Calculated properties

Formula & Case & Theory & Remark & Magnitude of the vacuum potential step across the slab [eV] \\
\hline
free-standing (011) slab of monoclinic (P21/c) ZrO$_{2}$ with 8 cation layers & after adsorption of 1 HCl per 38 Å² on each of the two surfaces & LDA on r²SCAN+rVV10 geometries & not checked against measurements; sensitive to the arrangement of H & 0.00 \\
a free-standing (010) film of 6 cation layers cut from antipolar orthorhombic (Pbca) Hf0.5Zr0.5O2 & indexed on a 10.0 × 5.2 × 5.1 Å cell, Hf and Zr in alternate planes, with 5 H2O taken up on each face per 51 Å² cell & PBEsol on r²SCAN+rVV10 geometries & not checked against measurements; some molecules are loosely bound and turn easily; sensitive to the arrangement of H & 0.18 \\
T-phase (P42/nmc) HfO$_{2}$ (100) film with 8 layers of metal ions and vacuum on both sides & indexing cell 3.6 Å × 3.6 Å × 5.2 Å, HF uptake of 3 per 37 Å² per side & r²SCAN on r²SCAN+rVV10 geometries & not checked against measurements; it may have no barrier to the lower form; sensitive to the arrangement of H; only metastable & 0.00 \\
free-standing wurtzite (P6_3mc) GaN(10$\bar{1}$0) slab with 6 cation layers & 2×1 supercell, 2 HF adsorbed on each surface per 33 Å² cell & PBEsol on r²SCAN+rVV10 geometries & not checked against measurements; sensitive to the arrangement of H & 0.00 \\
a free-standing (101) film of 4 cation layers cut from anatase (I41/amd) TiO2 & 2×1 cell, with 4 H2O taken up on each face per 39 Å² cell & LDA on r²SCAN+rVV10 geometries & not checked against measurements; some molecules are loosely bound and turn easily; sensitive to the arrangement of H & 0.00 \\